Calculated properties

## calcium sulphate (P6422), point defect Se_S, 1 in every 6 substituted
HSE06 results
calculated widest gap near the Fermi level: 6.717 eV
calculated gap between filled and empty levels: 6.717 eV

## InAl3P3As (Pmm2)
LAK results
calculated widest gap near the Fermi level: 2.113 eV
calculated gap between filled and empty levels: 2.113 eV

## KNa2BO3 (Pmmn), point defect Ag_Na, 1 in every 8 substituted
GGA-PBEsol results
calculated widest gap near the Fermi level: 2.219 eV
calculated gap between filled and empty levels: 2.219 eV

## Sn3Pt2S10 (C2/m), point defect Br_S (site 1 of 5), 1 in every 30 substituted
LDA results
calculated widest gap near the Fermi level: 1.106 eV
calculated gap between filled and empty levels: 0.000 eV

## In2Sb4Se4Te5, sheet
r²SCAN results
calculated widest gap near the Fermi level: 0.557 eV
calculated gap between filled and empty levels: 0.557 eV

## β-GaS (P63/mmc), Sb substituting for S, 1 in 16
HSE06+D3(BJ) results
remark: doubtful
calculated widest gap near the Fermi level: 1.988 eV
net spin moment of the cell: 0.000 μB
largest spin moment on one atom: 0.000 μB
experiment: undoped GaS (P63/mmc): band gap = 2.5 eV

## breyite (CaSiO3) (P-1), Sn substituting for Si (site 1 of 3), 1 in 6
HSE06 results
calculated widest gap near the Fermi level: 5.307 eV
calculated gap between filled and empty levels: 5.307 eV

## LAO (Imma), point defect Ga_Al, 1 in every 12 substituted
HSE12s results
calculated widest gap near the Fermi level: 5.455 eV
calculated gap between filled and empty levels: 5.455 eV
experiment: undoped LaAlO3 (perovskite): band gap = 5.6 eV (d-state bandgap)

## KBaCoH6 (F-43m), point defect V_H^×, cell size N_atoms = 36
HSE06 results
calculated widest gap near the Fermi level: 2.550 eV
calculated gap between filled and empty levels: 2.550 eV
net spin moment of the cell: 1 μB
largest spin moment on one atom: 0.814 μB

## In2AlP3 (Pm)
AK13 results
calculated widest gap near the Fermi level: 2.429 eV
calculated gap between filled and empty levels: 2.429 eV

## Ag3TaSSe3 (R3m), point defect V_Ag^×, cell size N_atoms = 32
HSE06 results
calculated widest gap near the Fermi level: 2.511 eV
calculated gap between filled and empty levels: 0.000 eV

## Sb6S2Te7 (C2/m), point defect P_Te (site 2 of 4), 1 in every 21 substituted
BEEF-vdW results
remark: doubtful: the cells may differ in a second way, such as a distortion that only some of them made, so their differences needn't come from the stated change
calculated widest gap near the Fermi level: 0.251 eV